First-principles data

Task: estimate the rSCAN result for tetragonal barium iridium oxide (Ba₂IrO₄) [I4/mmm] ((001)-plane biaxial strain: +2%, cell clamped out of plane).
Answer: density of states within about 0.2 eV of the Fermi level 0.578 states/eV per atom

Q: What does LDA give for orthorhombic MnFe₅CoNi intermetallic [Immm] (biaxial ε∥ = +3%, (001) plane)?
A: The density of states within about 0.2 eV of the Fermi level is 1.278 states/eV per atom, the spin polarisation near the Fermi level is -4.12 % and the largest spin moment on one atom is 2.413 μB.

Q: What does LDA give for tetragonal vanadium ruthenium platinum silicide (V₂RuPt₃Si₄) [P4̄m2] (pressurized to 15 GPa)?
A: The density of states within about 0.2 eV of the Fermi level is 0.632 states/eV per atom, the spin polarisation near the Fermi level is 61.86 % and the largest spin moment on one atom is 0.596 μB.

Task: estimate the WC result for orthorhombic nickel platinum telluride (NiPt₃Te₄) [Fmmm] (biaxial ε∥ = +1%, (001) plane).
Answer: density of states within about 0.2 eV of the Fermi level 0.290 states/eV per atom

Q: What does PBEsol give for LaRh2O6 [P-31m] (+2.4% biaxial strain in the (10-10) plane)?
A: The density of states within about 0.2 eV of the Fermi level is 0.535 states/eV per atom, the spin polarisation near the Fermi level is -5.24 %, the largest spin moment on one atom is 0.750 μB, the energy relative to the unstrained cell is 6.978 meV/atom and the mean in-plane stress, positive in tension is 3.820 GPa.

Q: What does optB88-vdW give for tetragonal Rh₄NiAl₅ intermetallic [P4/mmm]?
A: The density of states within about 0.2 eV of the Fermi level is 0.369 states/eV per atom.

Q: What does GAM give for tetragonal Ta₄VWMn₂ intermetallic [P4/mmm] (biaxial ε∥ = +1%, (001) plane)?
A: The density of states within about 0.2 eV of the Fermi level is 0.703 states/eV per atom, the energy relative to the unstrained cell is 3.826 meV/atom and the mean in-plane stress, positive in tension is 3.958 GPa.

Task: estimate the PBEsol result for Fe3Co3Ni4 [P3m1].
Answer: density of states within about 0.2 eV of the Fermi level 1.179 states/eV per atom, spin polarisation near the Fermi level -44.11 % and largest spin moment on one atom 2.326 μB

Q: What does r2SCAN+rVV10 give for rhombohedral Ga₂SeTe₂ [R3m]?
A: The density of states within about 0.2 eV of the Fermi level is 0.346 states/eV per atom.

Task: estimate the LDA (VWN) result for CrB [Cmcm].
Answer: density of states within about 0.2 eV of the Fermi level 0.673 states/eV per atom and mean Fermi velocity 3.394 10⁵ m/s

Q: What does PBEsol give for rhombohedral ordered Pb₂NBr₀.₅I₀.₅ [R3̄m]?
A: The density of states within about 0.2 eV of the Fermi level is 0.149 states/eV per atom.

Task: estimate the HSE06 result for trigonal rhodium zinc antimonide (Rh₃Zn₂Sb) [P3̄m1].
Answer: density of states within about 0.2 eV of the Fermi level 0.290 states/eV per atom

Task: estimate the r2SCAN+SOC result for monoclinic Pd₅In intermetallic [C2/m] (in the Pd₅Ag lattice).
Answer: density of states within about 0.2 eV of the Fermi level 0.749 states/eV per atom

Task: estimate the TPSS result for tetragonal tungsten boride (W₂B) [I4/mcm] (-1.5% uniaxial strain parallel to [001]).
Answer: density of states within about 0.2 eV of the Fermi level 0.590 states/eV per atom

Task: estimate the PBEsol+D3(BJ) result for SrAu2Sn2 [P4/nmm] (remark: doubtful).
Answer: density of states within about 0.2 eV of the Fermi level 0.400 states/eV per atom

Task: estimate the r2SCAN result for tetragonal Ti₂Cr intermetallic [I4/mmm] ((001)-plane biaxial strain: +3%, cell clamped out of plane).
Answer: density of states within about 0.2 eV of the Fermi level 1.612 states/eV per atom, mean Fermi velocity 2.383 10⁵ m/s, energy relative to the unstrained cell 24.80 meV/atom and mean in-plane stress, positive in tension 9.003 GPa

Task: estimate the LDA result for TaTiRu2 [P4/mmm].
Answer: density of states within about 0.2 eV of the Fermi level 0.993 states/eV per atom and mean Fermi velocity 3.289 10⁵ m/s

Q: What does HSE06 give for orthorhombic Mo₃Co₃Ni₂ intermetallic [Pmm2] (in the Mo₃Co₃Pt₂ lattice)?
A: The density of states within about 0.2 eV of the Fermi level is 0.491 states/eV per atom, the spin polarisation near the Fermi level is 0.27 % and the largest spin moment on one atom is 2.337 μB.

Q: What does vdW-DF-cx give for cubic Cu₇Cd intermetallic [Fm3̄m] (-0.75% uniaxial strain parallel to [001])?
A: The density of states within about 0.2 eV of the Fermi level is 0.312 states/eV per atom.

Q: What does r2SCAN give for orthorhombic Ti₃Ga₄ intermetallic [Immm] (+1% uniaxial strain parallel to [100])?
A: The density of states within about 0.2 eV of the Fermi level is 0.493 states/eV per atom, the energy relative to the unstrained cell is 0.382 meV/atom and the uniaxial stress, positive in tension is 1.198 GPa.

Task: estimate the r2SCAN result for tetragonal Ti₈Rh intermetallic [I4/mmm].
Answer: density of states within about 0.2 eV of the Fermi level 1.682 states/eV per atom

Task: estimate the MS2 result for trigonal PtAuBi₂ intermetallic [P3̄m1].
Answer: density of states within about 0.2 eV of the Fermi level 0.450 states/eV per atom and mean Fermi velocity 6.657 10⁵ m/s

Task: estimate the HSE12s result for Co8Ni [I4/mmm] (remark: doubtful: it relaxed to a cell whose proportions differ from the given one's by over 8%).
Answer: density of states within about 0.2 eV of the Fermi level 0.149 states/eV per atom, spin polarisation near the Fermi level 57.10 % and largest spin moment on one atom 2.393 μB

Q: What does WC give for tetragonal ordered GaTe₀.₅S₀.₅ [P4/mmm]?
A: The density of states within about 0.2 eV of the Fermi level is 0.352 states/eV per atom and the mean Fermi velocity is 8.881 10⁵ m/s.

Task: estimate the HSE06 result for InGaBi2 [Pmm2] (on the lattice of InGaSb2).
Answer: density of states within about 0.2 eV of the Fermi level 0.306 states/eV per atom and mean Fermi velocity 14.44 10⁵ m/s

Task: estimate the HISS result for TaCo2 [Fd-3m].
Answer: density of states within about 0.2 eV of the Fermi level 0.636 states/eV per atom, spin polarisation near the Fermi level -2.55 % and largest spin moment on one atom 1.737 μB

Q: What does r2SCAN+rVV10 give for tetragonal yttrium nickel aluminum germanide (Y₂Ni₄AlGe₃) [P4̄m2] (-1.5% uniaxial strain parallel to [100])?
A: The density of states within about 0.2 eV of the Fermi level is 0.591 states/eV per atom.

Task: estimate the HSE06 result for tetragonal Ta₅WFe₄ intermetallic [P4/mmm] (pressurized to 3 GPa).
Answer: density of states within about 0.2 eV of the Fermi level 0.517 states/eV per atom, spin polarisation near the Fermi level 29.39 % and largest spin moment on one atom 2.553 μB

Q: What does LDA give for orthorhombic Ti₂Ta₃Hf₃ intermetallic [Immm]?
A: The density of states within about 0.2 eV of the Fermi level is 1.844 states/eV per atom.

Q: What does optB86b-vdW give for trigonal titanium oxide (Ti₆O) [P3̄1m] (biaxial ε∥ = -3.6%, (112̄0) plane)?
A: The density of states within about 0.2 eV of the Fermi level is 0.849 states/eV per atom.

Task: estimate the PBEsol+SOC result for cubic ScRu₂ intermetallic [Fd3̄m].
Answer: density of states within about 0.2 eV of the Fermi level 1.013 states/eV per atom

Q: What does WC give for tetragonal HfPd₈ intermetallic [I4/mmm] (+1% uniaxial strain parallel to [001])?
A: The density of states within about 0.2 eV of the Fermi level is 0.955 states/eV per atom.